crystal & symmetry & functional & remark & result & expt. \\
\hline
FePt & C2/m & r2SCAN meta-GGA & metallic, and in good metals electrons carry most of the heat & bulk over shear modulus 3.28; longitudinal sound speed 4.36 km/s; transverse sound speed 2.03 km/s; mean sound speed 2.28 km/s; Debye temperature 282 K; minimum lattice thermal conductivity 0.81 W/(m K) & FePt (L1_0, P4/mmm): Debye temperature = 340 K (correlated Debye model) \\
Ti6P2O & C2/m & r2SCAN meta-GGA & - & absorption of a small sphere in water (400 to 700 nm) 15 μm²/μm³; absorption of a small sphere in water (700 to 1350 nm) 4.9 μm²/μm³ & - \\
tetragonal Ag-Au compound AgAu & I41/amd, No. 141 & r2SCAN meta-GGA & - & bulk modulus 127 GPa & - \\
rhombohedral Si19Te8 & R3c, No. 161 & r2SCAN meta-GGA & - & formation energy 0.05 eV/atom & - \\
tetragonal cesium rubidium manganese oxide (CsRb2MnO4) & I-42m, No. 121 & r2SCAN+U & - & volume 21.5 Å³/atom & - \\
monoclinic strontium platinum fluoride (SrPtF5) & C2/c, No. 15 & r2SCAN meta-GGA & - & states at Fermi level with spin-orbit coupling 0.13 per eV per atom & - \\
SrHf4(AsO4)6 & R-3 & r2SCAN meta-GGA & - & electrons per atom (filled shells, O 2p) 5.0; band centre from the valence band top (filled shells, O 2p) -1.99 eV & - \\
orthorhombic LaCo2PN & Cmcm, No. 63 & r2SCAN meta-GGA & - & mean interband ε2 from 800 to 2500 nm 29 & - \\
orthorhombic CuC2N3 & Cmcm, No. 63 & r2SCAN+rVV10 & - & electron effective mass 0.38 m_e & - \\
monoclinic cesium lithium beryllium bromide (CsLiBeBr4) & P21/m, No. 11 & r2SCAN+rVV10 & - & electron mass (along b) 0.33 m_e; electron mass (at 17° from the normal to the ab plane) 0.35 m_e; electron mass (at 17° from a) 0.36 m_e & - \\
Sr3Cr2NbO9 & P-3m1 & r2SCAN+U & - & nearest neighbours (Cr–O) 1.92 Å; nearest neighbours (Nb–O) 1.97 Å; nearest neighbours (Sr–O) 2.70 Å & - \\
monoclinic Hg3Te2IBr & C2/m, No. 12 & HSE06 hybrid DFT & - & calculated band gap 2.05 eV & - \\
monoclinic La-Au-Zn compound La8Au2Zn & C2/m, No. 12 & r2SCAN meta-GGA & - & bulk modulus 34 GPa & - \\
tetragonal Y-Pt-Al compound Y2PtAl8 & P4/mmm, No. 123 & r2SCAN meta-GGA & - & interband ε2 (0.5 eV) 29; interband ε2 (0.75 eV) 18; interband ε2 (1 eV) 21; interband ε2 (1.25 eV) 24; interband ε2 (1.5 eV) 26; interband ε2 (2 eV) 24 & - \\
trigonal sodium lanthanum osmium oxide (NaLaOsO6) & P312, No. 149 & HSE06 hybrid DFT & - & calculated band gap 2.18 eV & - \\
monoclinic RaCmCl5 & C2/c, No. 15 & r2SCAN+rVV10 & - & nearest neighbours (Cm–Cl) 2.76 Å; nearest neighbours (Ra–Cl) 3.24 Å & - \\
monoclinic rubidium calcium thorium selenide (Rb2CaThSe4) & P2/m, No. 10 & r2SCAN+rVV10 shifted to the HSE06 gap & - & onset of direct absorption at 1 per μm 3.35 eV; calculated onset above band gap 0.59 eV; onset of direct absorption at 10 per μm 3.66 eV; direct absorption at 589 nm 0.00 per μm; efficiency of an ideal solar cell 0.5 μm thick by direct absorption 2.5 % & - \\
orthorhombic Ag2MgGeS4 & Pmn21, No. 31 & r2SCAN meta-GGA & - & elastic constant (C11) 77.8 GPa; elastic constant (C12) 46.2 GPa; elastic constant (C13) 37.8 GPa; elastic constant (C22) 83.2 GPa; elastic constant (C23) 48.7 GPa; elastic constant (C33) 99.5 GPa & - \\
trigonal Nb3SIBr6 & P3m1, No. 156 & r2SCAN+rVV10 & - & electron effective mass 3.40 m_e & - \\
Sr13Si14O & C2/m & r2SCAN meta-GGA & - & mean Bader charge (Sr) 1.33 e; mean Bader charge (Si) -1.12 e; mean Bader charge (O) -1.54 e & - \\
Ba2LaF8 & Immm & r2SCAN meta-GGA & - & electrons per atom (filled shells, F 2p) 5.6; band centre from the Fermi level (filled shells, F 2p) -1.40 eV & - \\
tetragonal Pt-Rh-In compound Pt2RhIn & I-4m2, No. 119 & r2SCAN meta-GGA & - & electrons per atom (filled shells, In 5p) 2.1; band centre from the Fermi level (filled shells, In 5p) -4.31 eV & - \\
LiMnS2 & Pnnm & r2SCAN meta-GGA & - & electron effective mass 1.50 m_e & - \\
triclinic Ca-La-Co compound CaLa4Co2 & P-1, No. 2 & r2SCAN meta-GGA & - & nearest neighbours (La–Co) 2.43 Å; nearest neighbours (Ca–La) 3.87 Å & - \\